{"formula": "ordered Hf0.5Zr0.5S1.5Se0.5", "sg": "No. 6", "xc": "TASK", "remark": "doubtful", "average electron effective mass [m0]": 0.68}
{"formula": "Ga2LuAlS6", "sg": "No. 146", "xc": "PBEsol", "average electron effective mass [m0]": 0.22}
{"formula": "ordered In0.2Al0.8Sb", "sg": "No. 8", "xc": "PBEsol", "remark": "doubtful", "average electron effective mass [m0]": 0.21}
{"formula": "Na2HgBr2I2", "sg": "No. 1", "xc": "TM", "average electron effective mass [m0]": 0.50}